Simulation summary

1. rhombohedral Ba$_2$Au$_3$Sb$_3$O$_8$ (No. 155): PW91 density of states within about 0.4 eV of the Fermi level 0.374 states/eV per atom
2. TiPt3Se8 (C2/m): rev-vdW-DF2 density of states within about 0.4 eV of the Fermi level 0.350 states/eV per atom
3. hexagonal B$_3$V$_3$N$_8$ (No. 174), under uniaxial strain of -4.5% in the [1$\bar{1}$00] direction, other dimensions fixed: PBEsol density of states within about 0.4 eV of the Fermi level 0.164 states/eV per atom, energy relative to the unstrained cell 20.95 meV/atom, uniaxial stress, positive in tension -15.09 GPa
4. hexagonal W$_2$MoReS$_8$ (No. 187), at p = 0.5 GPa: r²SCAN+D3(BJ) density of states within about 0.4 eV of the Fermi level 0.285 states/eV per atom
5. tetragonal TaBi$_2$SbO$_{10}$ (No. 99): PBE density of states within about 0.4 eV of the Fermi level 0.253 states/eV per atom
6. hexagonal molybdenum vanadium rhenium sulfide Mo₂VReS₈ (P-6m2): PBE+D3(BJ) density of states within about 0.4 eV of the Fermi level 0.360 states/eV per atom, largest spin moment on one atom 0.569 μB
7. RhCo (R-3m): LDA density of states within about 0.4 eV of the Fermi level 1.512 states/eV per atom, largest spin moment on one atom 1.608 μB
8. rhombohedral IrCo (No. 166), ε$_{biax}$ = -0.8% in the (11$\bar{2}$0) plane: PBE density of states within about 0.4 eV of the Fermi level 1.254 states/eV per atom, largest spin moment on one atom 1.464 μB
9. trigonal W$_2$Re$_2$S$_7$Se (No. 156): PBE+D3(BJ) density of states within about 0.4 eV of the Fermi level 0.389 states/eV per atom
10. orthorhombic AlB$_5$As$_6$ (No. 38): GFN1-xTB (tight binding) density of states within about 0.4 eV of the Fermi level 0.107 states/eV per atom
11. tetragonal V$_5$B$_2$Si (No. 140), uniaxially strained by +2% along [110]: vdW-DF-cx density of states within about 0.4 eV of the Fermi level 0.482 states/eV per atom
12. monoclinic PdNi$_7$Ge$_4$Si$_4$ (No. 6): rVV10 density of states within about 0.4 eV of the Fermi level 0.316 states/eV per atom
13. rhombohedral Rb$_4$Au$_7$Sn$_2$ (No. 166): r2SCAN density of states within about 0.4 eV of the Fermi level 0.247 states/eV per atom
14. tetragonal NiPtAg$_2$Ru$_4$ (No. 123): PBEsol density of states within about 0.4 eV of the Fermi level 1.531 states/eV per atom
15. monoclinic Cu$_6$SbAsS$_8$ (No. 6), ε$_{biax}$ = +2.4% in the (100) plane: LDA density of states within about 0.4 eV of the Fermi level 0.368 states/eV per atom
16. rhombohedral Ti$_6$NbN$_7$ (No. 166): PBEsol density of states within about 0.4 eV of the Fermi level 0.430 states/eV per atom
17. rhombohedral Ge$_2$BiSb$_3$Te$_8$ (No. 160): LDA density of states within about 0.4 eV of the Fermi level 0.404 states/eV per atom
18. monoclinic Pt$_5$Te$_4$ (No. 14), constrained to the Pt$_5$Se$_4$ lattice: r2SCAN density of states within about 0.4 eV of the Fermi level 0.289 states/eV per atom
19. monoclinic HfW$_2$MoO$_8$ (No. 10): r2SCAN density of states within about 0.4 eV of the Fermi level 0.365 states/eV per atom
20. Ga5SbAs6 (P3m1), on the lattice of Ga5AlAs6: PBEsol density of states within about 0.4 eV of the Fermi level 0.255 states/eV per atom
21. trigonal ZrVTa$_2$Ti$_2$C$_6$ (No. 156), ε$_{biax}$ = -3% in the (0001) plane: rSCAN density of states within about 0.4 eV of the Fermi level 0.281 states/eV per atom
22. tetragonal ScMn$_4$Al$_8$ (No. 139): PBEsol density of states within about 0.4 eV of the Fermi level 0.660 states/eV per atom
23. hexagonal TaV$_4$WC$_6$ (No. 174), ε$_{biax}$ = +1.6% in the (0001) plane: PBEsol density of states within about 0.4 eV of the Fermi level 0.860 states/eV per atom, energy relative to the unstrained cell 9.149 meV/atom, mean in-plane stress, positive in tension 9.543 GPa
24. tetragonal Ta$_3$W$_2$Cr$_3$N$_4$ (No. 99), +2.4% biaxial (001) strain at constant perpendicular cell length: PBE density of states within about 0.4 eV of the Fermi level 0.428 states/eV per atom, energy relative to the unstrained cell 30.68 meV/atom, mean in-plane stress, positive in tension 17.02 GPa
25. cubic V$_4$W$_4$SnSi$_3$ (No. 215), constrained to the V$_4$Co$_4$SnSi$_3$ lattice: PBE density of states within about 0.4 eV of the Fermi level 0.869 states/eV per atom, spin polarisation near the Fermi level 0.90 %, largest spin moment on one atom 1.036 μB
26. AlB5Sb6 (P-6m2): PBE+D3(BJ) (remark: doubtful) density of states within about 0.4 eV of the Fermi level 0.278 states/eV per atom
27. monoclinic ordered Sn$_{0.25}$Ge$_{0.375}$Si$_{0.375}$ (No. 8), uniaxially strained by -2.4% along [100]: LDA density of states within about 0.4 eV of the Fermi level 0.061 states/eV per atom
28. Au5Ag6In3 (P3m1): PBE density of states within about 0.4 eV of the Fermi level 0.265 states/eV per atom
29. Pt8Ge3Si (P-6m2): PBEsol density of states within about 0.4 eV of the Fermi level 0.449 states/eV per atom
30. rhombohedral ordered Hf$_{0.5}$Zr$_{0.5}$H$_2$ (No. 166): TPSS density of states within about 0.4 eV of the Fermi level 0.280 states/eV per atom
31. Fe3O5 (Amm2), +1.5% shear strain between [010] and [100]: PBE (remark: doubtful) density of states within about 0.4 eV of the Fermi level 0.727 states/eV per atom
32. monoclinic PbGe$_5$ (No. 12), under uniaxial strain of +3% in the [100] direction, other dimensions fixed: PBEsol density of states within about 0.4 eV of the Fermi level 0.222 states/eV per atom, uniaxial stress, positive in tension 2.846 GPa